With HISS, we obtain for the (100) surface of Zr2N2O (space group I4/mmm) (6.0 Å film) a calculated band gap Eg of 3.99 eV.
With DFT-PBEsol, we obtain for the (100) surface of ordered Cs₀.₅Rb₀.₅BrF (space group #107) (slab thickness = 6.2 Å) an EA of 3.54 eV.
With hybrid DFT (HSE06), we obtain for the (110) surface of NaAuC₂ (space group #123) (slab thickness = 10.5 Å) a surface energy of 0.15 J m⁻².
With DFT (r2SCAN), we obtain for Sc2Mo2C3 (space group P-1) a unit-cell edge length a of 3.198 Å, a b-axis lattice constant of 5.468 Å, a lattice parameter c of 5.705 Å, a calculated density of 5.798 g cm⁻³, a mean nearest-neighbor separation of 2.122 Å and an average distance between C and its 2 nearest neighbours of 2.065 Å.
Calculations on the (112̄0) surface of ordered ZnS₀.₅Te₀.₅ (space group #160) (slab thickness = 8.1 Å) with PET-OMat-S (machine-learned potential) yield a surface energy of 0.17 J m⁻².
With DFT (r2SCAN), we obtain for a neutral vacancy on the nitrogen sublattice (V(N)) in Hf₆InN (space group #148) (supercell size: 32 atoms) an average DOS within approximately ±0.4 eV of the Fermi level of 0.772 states/eV per atom.
With hybrid DFT (HSE06), we obtain for the (110) surface of monoclinic hafnium oxide (slab thickness = 3.6 Å) a calculated band gap Eg of 5.48 eV. As measured, bulk HfO2 (monoclinic, P21/c) has a band gap of 5.8 eV.
With DFT-PBEsol, we obtain for cadmium replacing aluminum (Cd(Al)) in Mn₂CoAl (space group #216) (1-in-8 replacement) (remark: doubtful) a cell spin magnetic moment of 15.09 μ_B and a maximum local spin moment of 2.561 μ_B.